[r²SCAN+rVV10] Cs2SrCl4 in I4/mmm: frequency of the lowest-lying optical mode = 52 1/cm, highest phonon frequency = 196 1/cm
[r²SCAN+rVV10] KSn2SbTe4 in C2/m: frequency of the lowest-lying optical mode = 42 1/cm, highest Γ-point phonon frequency including LO–TO splitting = 154 1/cm
[r²SCAN+rVV10] V2O5 in C2/c: frequency of the lowest-lying optical mode = 58 1/cm, highest Γ-point phonon frequency including LO–TO splitting = 1005 1/cm
[r²SCAN+rVV10] Sr3CaBr8 in Pm-3m: frequency of the lowest-lying optical mode = -29 1/cm, highest phonon frequency = 188 1/cm